Calculations on the reaction MoO2Cl2 → MoO2Cl2* (between the inhibitors) at a full inhibitor layer of aniline (bound by aniline → C6H6N* + ½ H2; 4.5 per nm²) on clean (100)-oriented TiN surface (cell footprint 1.78 nm², gas pressure set to 10 Pa) with transition-state theory on rev-vdW-DF2//r2SCAN+rVV10 (remark: not checked against measurements; from a constrained structure, not a true saddle; the top may be a constrained point on the way into the layer; with estimated vibrations) yield a log10 of the reverse rate constant in s⁻¹ (400 °C) of -9.7 and a log10 of the reaction probability per collision (400 °C) of -12.9.
With transition-state theory on rev-vdW-DF2//r2SCAN+rVV10, we obtain for the reaction [C2H5O]* + HfCl4 → Cl* + [C2H5O]HfCl3 at a full inhibitor layer of ethanol (bound by EtOH → C2H5O* + ½ H2; 5.4 per nm²), less one molecule per cell, on clean Co(0001) (cell footprint 1.47 nm², gas pressure set to 10 Pa) (remark: not checked against measurements; from a constrained structure, not a true saddle; other bonds change too; the reference layer relaxed to a lower form; the top may be a constrained point on the way into the layer; with estimated vibrations) a log10 of the reverse rate constant in s⁻¹ (250 °C) of -3.2.
Calculations on the reaction C6H6N* + H2 → aniline + H* at a full inhibitor layer of aniline (bound by aniline → C6H6N* + ½ H2; 2.0 per nm²) on clean W(110) (cell footprint 1.48 nm², gas pressure set to 10 Pa) with transition-state theory on r2SCAN+rVV10 (remark: this method missed its lab check on layers' densities and losses; a barrierless path may exist; the saddle covers only part of the step) yield a log10 of the reverse rate constant in s⁻¹ (250 °C) of 6.0 and a log10 of the reaction probability per collision (250 °C) of -17.4.
Calculations on the reaction HfCl4 → HfCl3* + Cl* at a full inhibitor layer of (dimethylamino)trimethylsilane (bound by SiMe3(NMe2) + H* → SiC3H9* + C2H7N; 2.5 per nm²), less one molecule per cell, on amorphous HfO$_{2}$ with 6.7 OH/nm² (cell footprint 1.19 nm², gas pressure set to 10 Pa) with transition-state theory on r2SCAN+rVV10 (remark: not checked against measurements; an unconfirmed saddle; in the adsorbed product the ligand only bridges to the surface; one patch of a glass that a learned potential made; with estimated vibrations) yield a log10 of the reverse rate constant in s⁻¹ (250 °C) of 5.3.